C10H7F3N2O2S (P-1) / r2SCAN with spin–orbit coupling / VB spin splitting 0.00 meV / k-linear spin-splitting coefficient of the valence band 0.00 eV Å / conduction-electron spin splitting 0.00 meV / spin-splitting coefficient αCB 0.00 eV Å
NaCeON (R-3m) / r2SCAN with spin–orbit coupling / VB spin splitting 0.00 meV / k-linear spin-splitting coefficient of the valence band 0.00 eV Å / conduction-electron spin splitting 0.00 meV / spin-splitting coefficient αCB 0.00 eV Å
CsYTiS4 (P21/m) / r2SCAN with spin–orbit coupling / VB spin splitting 0.00 meV / k-linear spin-splitting coefficient of the valence band 0.00 eV Å / conduction-electron spin splitting 0.00 meV / spin-splitting coefficient αCB 0.00 eV Å
ScAlSe3 (Ama2) / r2SCAN with spin–orbit coupling / VB spin splitting 0.00 meV / k-linear spin-splitting coefficient of the valence band 0.06 eV Å / conduction-electron spin splitting 0.00 meV